First-principles data

* TlMnF<sub>6</sub> in R-3, same cell size and shape as TlCoF<sub>6</sub>: AM05 net magnetic moment μ 0.27 Bohr magnetons per atom